DFT results

Q: What does r2SCAN+D3(BJ) give for AuAlS2 in Ibam?
A: The bulk elastic modulus is 32 GPa.

Q: What does PET-MAD-S 1.6 (machine-learned potential) give for Sc4SbTeSeS in P2/m?
A: The bulk elastic modulus is 74 GPa.

Task: estimate the PBEsol result for In2SnMoO8 in Cmmm.
Answer: bulk elastic modulus 175 GPa

Q: What does MACE-MPA-0 (machine-learned potential) give for Sr4Zn2Sb3P in Cm?
A: The bulk elastic modulus is 37 GPa.

Task: estimate the PET-OMat-S+D3(BJ) (machine-learned potential) result for AgHg2BSe4 in I-4.
Answer: bulk elastic modulus 59 GPa

Task: estimate the PBEsol result for FeCuO3 in R-3 (remark: not the ground state).
Answer: bulk elastic modulus 190 GPa

Q: What does PET-OMat-S (machine-learned potential) give for Mg3CdIr4Rh4Al4 in P-43m?
A: The bulk elastic modulus is 175 GPa.

Task: estimate the PBEsol result for Pt2AgAuGa4 in Pm.
Answer: bulk elastic modulus 123 GPa